Computed values

## undercoordinated Si atom with three O neighbours near the interface in model 2 of SiO$_2$ on Si(001), 2.6 Å into the amorphous SiO2 from interface 1, total charge 0, reaction: Si-H + H′2 → Si-H′ + HH′
DFT-r2SCAN results
remark: one path at one site in one model; the same calculation in HSE06 missed its lab check
energy of the reaction's starting structure, taking the isolated uncharged passivated site plus H$_2$ in vacuum as zero: -0.03 eV
energy of the activated complex (ref. charge-neutral passivated site alone and free H$_2$): 2.71 eV
final-state energy relative to the isolated neutral passivated site and gas-phase H$_2$: 0.00 eV